First-principles data

tetragonal CaWO4, substitutional zirconium impurity at the calcium site (Zr_Ca), dopant: Zr, 12.5%; r2SCAN (remark: doubtful); largest spin moment on one atom 0.391 μB
Mo2STe3 (space group P3m1), neutral O interstitial, 36-atom cell; HSE06 (remark: doubtful); net spin moment of the cell 0.500 μB; largest spin moment on one atom 0.077 μB
Ta2Ru3Pd3 (space group Pmmm), substitutional indium impurity at the palladium site (In_Pd) (next to 2 Pd, 6 Ru and 4 Ta), 1 in every 12 substituted; mBEEF (remark: doubtful: it includes the strain energy of another functional's geometry); substitution energy 0.60 eV
LaZnSi (space group P63/mmc), (11-20) surface, 8.3 Å film; LDA (remark: doubtful: it includes the strain energy of another functional's geometry); surface energy 1.48 J/m2
Zr2TiVN4 (space group R3m); PBEsol; elastic constant C33 468.4 GPa; elastic constant C44 207.3 GPa; Poisson's ratio (Hill average) 0.254; longitudinal speed of sound in a polycrystal 8.658 km/s; transverse speed of sound in a polycrystal 4.969 km/s; elastic Debye temperature 754.9 K
Ni2Ge (space group P-62m); SCAN+rVV10; density of states within about 0.4 eV of the Fermi level 0.432 states/eV per atom
HfZrCo2Zn (space group Imm2); PBEsol (remark: doubtful: it relaxed to a cell whose proportions differ from the given one's by over 8%); density of states within about 0.4 eV of the Fermi level 0.864 states/eV per atom; energy of mixing from Hf2Co2Zn and Zr2Co2Zn in the Immm structure 1.549 meV/atom
(010) Sc2Ge2Se5 surface (space group Cm), 8.2 Å thick film; HSE06; ionization energy 5.45 eV
(110) AuAl surface (space group P4/nmm), 10.0 Å thick film; r²SCAN+SOC; theoretical band gap 0.00 eV; vs experiment: bulk AuAl (monoclinic B31, P21/m): band gap 0 eV (metallic, no gap)
NiTaO4 (space group I41md); PET-OMat-S (machine-learned potential); volume 11.2 Å³/atom
La2ZrRuAs2O2 (space group P-4m2); TM; density of states within about 0.4 eV of the Fermi level 0.282 states/eV per atom
NbVMo2B4 (space group Amm2), Al substituting for B (site 1 of 3), 1 in 12; r2SCAN; lattice constant a 6.248 Å; lattice constant b 3.195 Å; lattice constant c 8.546 Å; mean distance from the doped site to its 2 nearest neighbours 2.108 Å; change in volume per atom 3.936 %
Ca2MgS3 (space group P-3m1); LDA; theoretical band gap 2.59 eV
In3SeF7, substitutional bromine impurity at the fluorine site (Br_F) (site 1 of 3) in a sheet, 1 in every 21 substituted; TASK (remark: doubtful); ionization energy 8.01 eV
(010) Ca2MgWN4 surface (space group Pmn21), 12.8 Å thick film; HSE06; theoretical band gap 2.43 eV
VNi2Zn (space group P4/mmm), neutral Ni vacancy, 32-atom cell, from the pure elements; r2SCAN; formation energy 1.98 eV
Sn3Ge2S5Se5 (space group Cm), 2D form, 2 monolayers; HISS; theoretical band gap 1.13 eV
(100) Pd6ZnSi surface (space group I4/mmm), 8.1 Å thick film; r²SCAN+rVV10; density of states within about 0.2 eV of the Fermi level 0.536 states/eV per atom
Mg3Y4Ru2 (space group P2/m), (110) surface, 13.6 Å film; SG4; work function 3.12 eV
AgBC4P2N2 (space group Cmm2); PBEsol (remark: doubtful: the cell and its end members may not have kept one structure); energy of mixing from AgBC4N4 and AgBC4P4 in the P-43m structure -33.87 meV/atom
AgCu5P (space group P4/mmm), neutral silver antisite on the copper site (Ag_Cu) (12-fold site), cell size N_atoms = 28; PBEsol; density of states within about 0.4 eV of the Fermi level 0.342 states/eV per atom
Ti2IrRhCo2Al2 (space group P-4m2), neutral aluminum antisite on the cobalt site (Al_Co) (site 1 of 2), cell size N_atoms = 32; SOGGA; density of states within about 0.4 eV of the Fermi level 0.558 states/eV per atom; spin polarisation near the Fermi level 30.35 %; net spin moment of the cell 7.863 μB; largest spin moment on one atom 1.024 μB
(11-20) ZnAlAsS surface (space group R3m), 3.9 Å thick film; N12 (remark: doubtful: it includes the strain energy of another functional's geometry); surface energy 0.41 J/m2
CsK2Br3 (space group I4/mmm); PET-OMat-S (machine-learned potential); elastic constant C44 4.02 GPa; Poisson's ratio (Hill average) 0.280; longitudinal speed of sound in a polycrystal 2.611 km/s; transverse speed of sound in a polycrystal 1.444 km/s; elastic Debye temperature 137.0 K